Computed values

| crystal | symmetry | case | method | remark | result | lab value |
|---|---|---|---|---|---|---|
| ordered TiSi0.5Ge0.5(010) surface | P-6m2 | 7.0 Å thick layer | DFT (PBEsol) | - | E_vac − EF 3.5 eV | - |
| ordered In0.5Al0.5N | I-42d | point defect Ga_Al, sublattice concentration 1/10 | MACE-MPA-0+D3(BJ) (machine-learned potential) | - | substitutional energy 1.9 eV | - |
| HfZrSi2 | P21/m | - | PET-MAD-S 1.6 (machine-learned potential) | - | atomic volume 17 Å^3/atom | - |
| boron nitride (BN) | P-6m2 | two-dimensional structure, 2-layer-thick film | DFT-LDA | doubtful | electron affinity χ 1.9 eV | BN (cubic, F-43m): electron affinity -0.3 eV |